{"formula": "O₆SrTi₂Zn", "sg": "C2/c", "xc": "r²SCAN", "VB1–VB2 splitting [eV]": 0.19}